Calculated properties

PBEsol run on SrGaSnH in P3m1 finished: Debye temperature from elastic wave velocities = 296.7 K